Calculated properties

When Cs3KP2O6F2 (space group Pmn21) is calculated with r2SCAN, the mixing energy relative to K2PO3F and Cs2PO3F in the Pnma structure is 5.046 meV/atom.